Calculated properties

1. wurtzite gallium nitride (P63mc), Cd-Ge pair (Cd_{Ga}–Ge_{Ga}), charge +1, spin 1/2, about C1 symmetry, nucleus: Ga with 4 N at 1.93 to 1.97 Å, 5.16 Å from the atom with the most spin: DFT-HSE06 (remark: the isotropic part lacks core polarization) principal value of A(⁶⁹Ga) closest to zero -13.6 MHz, gallium-69 hyperfine parameter along the principal axis of second-strongest coupling -21.1 MHz, gallium-69 hyperfine parameter along the principal axis of strongest coupling -21.2 MHz
2. beta-gallium(III) oxide, In-vacancy pair (In_{Ga}–v_{O}), charge +1, spin 1/2, on the Ga site with 4 O at a mean 1.84 Å and the O site with 3 Ga at a mean 1.91 Å, about Cs symmetry, nucleus: Ga with 6 O at 1.92 to 2.08 Å, 3.53 Å from the atom with the most spin, mean of 2 alike: DFT-HSE06 (remark: this charge is never the stable one; the isotropic part lacks core polarization) principal value of A(⁶⁹Ga) closest to zero 22.8 MHz, gallium-69 hyperfine parameter along the principal axis of second-strongest coupling 23.2 MHz, gallium-69 hyperfine parameter along the principal axis of strongest coupling 26.2 MHz
3. cubic gallium arsenide, C-vacancy pair (C_{As}–v_{As}), charge +1, spin 1/2, about Cs symmetry, nucleus: Ga with 3 As at 2.44 to 2.45 Å, with the most spin: DFT-HSE06 (remark: this charge is never the stable one; the isotropic part lacks core polarization) principal value of A(⁶⁹Ga) closest to zero 590 MHz, gallium-69 hyperfine parameter along the principal axis of second-strongest coupling 591 MHz, gallium-69 hyperfine parameter along the principal axis of strongest coupling 787 MHz
4. InGaZnO4 (IGZO) (P2/m), substitutional Co on the Ga site, Ga and Zn ordered in rows, charge -1, spin 3/2, about Cs symmetry, nucleus: Ga with 5 O at 1.85 to 2.20 Å, 3.31 Å from the atom with the most spin, mean of 2 alike: DFT-HSE06 (remark: the isotropic part lacks core polarization) principal value of A(⁶⁹Ga) closest to zero 6.49 MHz, gallium-69 hyperfine parameter along the principal axis of second-strongest coupling 7.37 MHz, gallium-69 hyperfine parameter along the principal axis of strongest coupling 8.52 MHz
5. ordered Hf0.5Zr0.5O2 (Pc), Ga-vacancy pair (Ga_{Hf}–v_{O}), polar orthorhombic phase, Hf and Zr in alternate (001) planes, charge +2, spin 1/2, on the O site with 2 Hf and 1 Zr at a mean 2.11 Å, about C1 symmetry, nucleus: Ga with 5 O at 1.88 to 2.12 Å, part of the defect, 2.01 Å from the atom with the most spin: DFT-HSE06 (remark: the isotropic part lacks core polarization) principal value of A(⁶⁹Ga) closest to zero -63.8 MHz, gallium-69 hyperfine parameter along the principal axis of second-strongest coupling -65.1 MHz, gallium-69 hyperfine parameter along the principal axis of strongest coupling -67.5 MHz